Task: estimate the r²SCAN result for t-ZrO₂ (space group P42/nmc) with 6.25% Ge placed in adjacent cation planes in turn, the planes perpendicular to b of the polar phase (stress-free, Zr30Ge2O64 cell) (remark: not checked against measurements).
Answer: shortest edge of the pseudocubic cell 5.081 Å, middle edge of the pseudocubic cell 5.084 Å and longest edge of the pseudocubic cell 5.201 Å

Q: What does PBEsol give for Y/Ta co-doped tetragonal Hf₀.₅Zr₀.₅O₂ (P42/nmc) with 3.12% Y and 3.12% Ta on the cation sites (stress-free, one quasi-random Hf15Zr15YTaO64 cell) (remark: not checked against measurements)?
A: The shortest edge of the pseudocubic cell is 5.060 Å, the middle edge of the pseudocubic cell is 5.064 Å and the longest edge of the pseudocubic cell is 5.180 Å.

Q: What does r2SCAN+rVV10 give for Sc-substituted Pbca Hf₀.₅Zr₀.₅O₂ (antipolar orthorhombic), Sc/(all cations) = 6.25%, compensating O vacancy site fraction = 1.56% (clamped to the polar phase's (111) plane at +3% biaxial strain, in its own lowest orientation, one quasi-random Hf15Zr15Sc2O63 cell) (remark: not checked against measurements)?
A: The shortest edge of the pseudocubic cell is 5.086 Å, the middle edge of the pseudocubic cell is 5.141 Å and the longest edge of the pseudocubic cell is 5.288 Å.

Q: What does r²SCAN give for Lu-substituted m-phase HfO₂ (P21/c) with a Lu cation fraction of 6.25% and a compensating O-vacancy fraction of 1.56% (stress-free, one quasi-random Hf30Lu2O63 cell) (remark: not checked against measurements)?
A: The shortest edge of the pseudocubic cell is 5.130 Å, the middle edge of the pseudocubic cell is 5.192 Å and the longest edge of the pseudocubic cell is 5.303 Å.

Q: What does r2SCAN+rVV10 give for tetragonal (P42/nmc) Hf0.5Zr0.5O2 with Yb on 18.8% of the cation sites and compensating vacancies on 4.69% of the O sites (stress-free, one quasi-random Hf13Zr13Yb6O61 cell) (remark: not checked against measurements; nearer to cubic than to tetragonal)?
A: The shortest edge of the pseudocubic cell is 5.110 Å, the middle edge of the pseudocubic cell is 5.117 Å and the longest edge of the pseudocubic cell is 5.124 Å.

Q: What does LDA give for Mn-substituted m-phase HfO₂ (P21/c) with a Mn cation fraction of 9.38% and a compensating O-vacancy fraction of 4.69% (stress-free, one quasi-random Hf29Mn3O61 cell) (remark: not checked against measurements)?
A: The shortest edge of the pseudocubic cell is 5.069 Å, the middle edge of the pseudocubic cell is 5.093 Å and the longest edge of the pseudocubic cell is 5.233 Å.

Task: estimate the LDA result for tetragonal (P42/nmc) Hf0.25Zr0.75O2 with uncompensated vacancies on 1.56% of the O sites (stress-free, one quasi-random Zr24Hf8O63 cell) (remark: not checked against measurements).
Answer: shortest edge of the pseudocubic cell 5.022 Å, middle edge of the pseudocubic cell 5.022 Å and longest edge of the pseudocubic cell 5.106 Å

Task: estimate the PBEsol result for HfO₂ (Pbcn, No. 60) with Sn substituting on 6.25% of the cation sites plus uncompensated vacancies on 3.12% of the O sublattice (stress-free, one quasi-random Hf30Sn2O62 cell) (remark: not checked against measurements).
Answer: shortest edge of the pseudocubic cell 4.910 Å, middle edge of the pseudocubic cell 5.197 Å and longest edge of the pseudocubic cell 5.697 Å

Q: What does PBEsol give for Si-doped Pbcn Hf₀.₅Zr₀.₅O₂ (12.5 cat.% Si) (stress-free, one quasi-random Hf14Zr14Si4O64 cell) (remark: not checked against measurements)?
A: The shortest edge of the pseudocubic cell is 4.911 Å, the middle edge of the pseudocubic cell is 5.065 Å and the longest edge of the pseudocubic cell is 5.314 Å.

Task: estimate the r²SCAN result for gadolinium-doped tetragonal Hf₀.₅Zr₀.₅O₂ (space group P42/nmc) with Gd on 6.25% of its cation sites and compensating vacancies on 1.56% of its O sites (clamped to the polar phase's (111) plane at +3% biaxial strain, in its own lowest orientation, one quasi-random Hf15Zr15Gd2O63 cell) (remark: not checked against measurements; the tetragonal cell is distorted, and is tetragonal only on average).
Answer: shortest edge of the pseudocubic cell 5.155 Å, middle edge of the pseudocubic cell 5.186 Å and longest edge of the pseudocubic cell 5.241 Å

Q: What does r2SCAN+rVV10 give for non-polar orthorhombic (Pbcn) HfO2 with Sc on 3.12% of the cation sites and F on 1.56% of the anion sites (stress-free, one quasi-random Hf31ScO63F cell) (remark: not checked against measurements)?
A: The shortest edge of the pseudocubic cell is 4.900 Å, the middle edge of the pseudocubic cell is 5.206 Å and the longest edge of the pseudocubic cell is 5.714 Å.

Q: What does HSE06 give for monoclinic (P21/c) ZrO2 with Ca on 3.12% of the cation sites and Ta on 6.25% of the cation sites (stress-free, one quasi-random Zr29Ta2CaO64 cell) (remark: not checked against measurements)?
A: The shortest edge of the pseudocubic cell is 5.147 Å, the middle edge of the pseudocubic cell is 5.195 Å and the longest edge of the pseudocubic cell is 5.321 Å.